At the r²SCAN ΔSCF on r²SCAN+rVV10 geometries level, a surface Al atom (bonded to 5 O, and to Cl of the adsorbate; 0.3 Å below the adsorbate-free surface's top heavy atom) beside intact adsorbed HfCl4 on clean α-Al2O3(1-102) (surface coverage 0.82 nm⁻²) (remark: its lab check passed, but had no case like this) shows an Al 2p3/2 BE shift from the substrate signal of 0.46 eV, an Al 2p3/2 core-level shift excluding final-state screening, relative to the same line of the substrate of 0.51 eV and a final-state contribution to the Al 2p3/2 core-level shift relative to the substrate peak of -0.05 eV.